First-principles data

Calculations on a Si dangling bond (backed by two Si and one O) near the interface of Al2O3 on Si(001) (0.6 Å into the Si from interface 1, the upper (001) face of Si against Al2O3, total charge 0, reaction: Si• + H2 → Si-H + H) with HISS + transition-state theory with a kT/h prefactor (remark: one path at one site in one model; the released atom ends up bonded, not free; may include a change elsewhere in the stack; the same calculation in HSE06 missed its lab check) yield a log10 kf (kf in s⁻¹, ZPE-corrected) at 125 °C of 3.1 and a log10 kf (kf in s⁻¹, ZPE-corrected) at 400 °C of 7.3.
Calculations on the reaction RuO4 → RuO4* (between the inhibitors) at a full inhibitor layer of CF3COOH (bound by CF3COOH → C2O2F3* + ½ H2; 6.3 per nm²) on bare Ru(0001) slab (1.57 nm² cell) with rev-vdW-DF2//r²SCAN+rVV10 (remark: not checked against measurements; the inhibitors move aside, over an unknown barrier) yield an energy of the adsorbed products relative to the separated reactants of -1.76 eV.
With ωB97M-V/C-PCM//B3LYP-D4, we obtain for the aqueous oxidation of the Si-P bond of SiH2(OH)-PH2 (a cluster model of phosphorus-doped silicon) by peracetic acid (3 further explicit waters, etchant at 1 mol/L, multistep oxidation) (remark: this method missed its lab check; the change with temperature is unreliable; B3LYP-D4 and ωB97M-V disagree, so the saddle may be misplaced) a log10(k_Eyring/s⁻¹) per bond at 80 °C with 1 mol/L etchant of -2.1.
Calculations on the acid ionization [Au(OH)3(H2O)](aq) ⇌ H⁺(aq) + [Au(OH)4]⁻(aq) with ωB97M-V/C-PCM//B3LYP-D4 with no outer waters and a literature proton hydration energy (remark: the same calculation in ωB97M-V/SMD missed its lab check) yield a pKa (25 °C) of 1.3.
Calculations on (Y_Hf, V_O) defect pair at the 180° domain wall parallel to (010) in the polar orthorhombic Pca2₁ phase of Hf0.5Zr0.5O2 (with the tetragonal pattern kept and the polar layers in register, cations ordered in planes that alternate along c, charge +1, defect at (0, 0, 0) and (0.25, -0.25, 0.25) of the non-polar parent's cell, 3-fold O site, one defect per 53 Å² of wall) with r²SCAN on r²SCAN+rVV10 geometries (remark: not checked against measurements; uncorrected for its images' field, which can attract the wall) yield a magnitude of the energy change of the defect from one domain to the other of 0.063 eV.
Calculations on scission of AlHCl2* into AlHCl* and Cl* on γ-TiAl(110) terminated by Al with RPBE//rev-vdW-DF2 yield an activation barrier relative to the adsorbed reactant of 0.38 eV and a TS energy vs. gas-phase reactant of -0.96 eV.
With r²SCAN molecular dynamics, we obtain for one impact of a neutral 5 eV F atom on bare m-HfO2(-111) surface (incident along the normal, aimed at a point 0.1 Å from the highest Hf atom, on a line that passes 1.69 Å from O at the top and 0.10 Å from Hf 0.9 Å below the top, slab at 0 K) (remark: the total energy wasn't well conserved; one trajectory, not a mean) an energy of the most energetic O recoil in the target of 0.69 eV and an energy of the most energetic Hf recoil in the target of 1.69 eV.
Calculations on the gas-phase reaction GeCl3(OEt) → GeCl3 + OEt with a collision-limit estimate on ωB97M(2)//PBE0-D3(BJ) (remark: not checked against measurements) yield an upper limit of log10 k∞ (k∞ in s⁻¹) at 200 °C of -20.8, an upper limit of log10 k∞ (k∞ in s⁻¹) at 300 °C of -13.6 and an upper limit of log10 k∞ (k∞ in s⁻¹) at 400 °C of -8.6.